1. LaFeO3 (space group R-3c), at 3 GPa: DFT-PBE net spin moment 0.6 Bohr magnetons per atom; vs experiment: LaFeO3 (orthorhombic perovskite, Pnma) at ambient pressure: saturation moment per atom 0.0088 μB (single crystal, in a saturating field, weak ferromagnetic moment of canted antiferromagnet, bulk)
2. BaSrF2Br2 (space group R-3m, rhombohedral): PET-MAD-S 1.6 (machine-learned potential) volume 29 Å³/atom
3. Ga3AlN2P2 (space group Cm, monoclinic), -2.4% uniaxial strain along [010]: DFT-PBEsol average DOS within approximately ±0.2 eV of the Fermi level 0.058 states/eV per atom, strain energy per atom 5.189 meV atom⁻¹, uniaxial stress (tension positive) -4.336 GPa
4. Pb2SnZn2S5 (space group R3m, rhombohedral): DFT-PBEsol volume 21 Å³/atom
5. IrCo2 (space group Immm, orthorhombic), +4.5% biaxial strain in the (010) plane: WC net spin moment 0.0 Bohr magnetons per atom
6. CrWN2 (space group Pmm2, orthorhombic), +2% uniaxial strain along [010]: DFT-PBE average DOS within approximately ±0.2 eV of the Fermi level 0.673 states/eV per atom, Fermi velocity averaged over the Fermi surface 3.206 10⁵ m/s, strain energy per atom 6.767 meV atom⁻¹, uniaxial stress (tension positive) 11.20 GPa
7. WSb2 (space group C2/m, monoclinic): DFT-r2SCAN average DOS within approximately ±0.4 eV of the Fermi level 0.415 states/eV per atom
8. In2Ga3AlAs6 (space group Cm), +2% uniaxial strain along [100], other dimensions held: DFT-PBEsol strain energy per atom 3.565 meV atom⁻¹, uniaxial stress (tension positive) 2.365 GPa